First-principles data

| formula | symmetry | method | result |
|---|---|---|---|
| Mn<sub>3</sub>GeS<sub>7</sub> | P1 | r2SCAN+rVV10 | largest local spin moment inside an integration sphere 3.48 μ_B |
| Ba4In6O13 | Iba2 | r2SCAN meta-GGA | electron DOS effective mass 0.29 mₑ; N<sub>c</sub> at 300 K 3.8e+18 cm^-3; gap to the next-higher conduction band 1.45 eV; m<sub>h</sub>* 0.69 mₑ; effective hole mass for density of states calculations 1.5 mₑ; N<sub>v</sub> at 300 K 4.6e+19 cm^-3 |
| BaMnIn<sub>2</sub>I<sub>6</sub> | R3 | r2SCAN+U+rVV10 | largest local spin moment inside an integration sphere 4.63 μ_B |
| K4(O2)6Cl | Im-3 | r2SCAN meta-GGA | shortest O–O distance 1.26 Å; shortest K–O bond length 2.77 Å; shortest K–Cl bond length 3.62 Å |
| ZrNbCo | Fmmm | r2SCAN meta-GGA | Im ε<sub>inter</sub> at ħω = 0.5 eV 109; Im ε<sub>inter</sub> at ħω = 0.75 eV 72; Im ε<sub>inter</sub> at ħω = 1 eV 53; Im ε<sub>inter</sub> at ħω = 1.25 eV 46; Im ε<sub>inter</sub> at ħω = 1.5 eV 40; Im ε<sub>inter</sub> at ħω = 2 eV 28 |
| La2CuZnAs2O2 | P-4m2 | r2SCAN meta-GGA | intensity reflection coefficient at 450 nm 30 %; intensity reflection coefficient at 550 nm 26 %; intensity reflection coefficient at 633 nm 21 %; intensity reflection coefficient at 650 nm 20 % |
| Nb<sub>2</sub>MoCo | P4/mmm | r2SCAN meta-GGA | Im ε<sub>inter</sub> at ħω = 0.5 eV 51; Im ε<sub>inter</sub> at ħω = 0.75 eV 40; Im ε<sub>inter</sub> at ħω = 1 eV 31; Im ε<sub>inter</sub> at ħω = 1.25 eV 35; Im ε<sub>inter</sub> at ħω = 1.5 eV 37; Im ε<sub>inter</sub> at ħω = 2 eV 41 |
| Ba4IrO6 | R-3c | r2SCAN meta-GGA | effective mass of electrons in the (001) plane 46 mₑ |